Compound, Case, Method, Smallest eigenvalue of the on-site force-constant matrix of B [eV/Å²], on-site IFC of B (intermediate axis) [eV/Å²], Maximum principal value of the onsite force-constant tensor Φ_ii of the boron atom [eV/Å²]
cubic GaP, "B at an interstitial site (Bᵢ), charge +1", r2SCAN meta-GGA, 5.5, 18.7, 25.4